Task: estimate the r2SCAN+rVV10 result for TlGe2SbSe6 in #1.
Answer: E_form -0.3 eV per atom